According to DFT-PBEsol, In3AlAs2Bi2 (Fmm2) has a DOS near EF (about ±0.2 eV) of 0.032 states/eV per atom.
According to DFT-PBEsol, tetragonal Ti3Mo3N4 (P4mm) has a DOS near EF (about ±0.2 eV) of 0.560 states/eV per atom.